Simulation summary

Q: What does PBEsol on r2SCAN+rVV10 geometries give for a free-standing (100) film of 6 cation layers cut from polar orthorhombic (Pca21) Hf0.5Zr0.5O2 (polar axis c, Hf and Zr in alternate planes, with 2 H2O taken up on each face per 26 Å² cell) (remark: not checked against measurements; sensitive to the arrangement of H)?
A: The vacuum level at the polarization's positive face minus that at its negative face is 0.14 eV.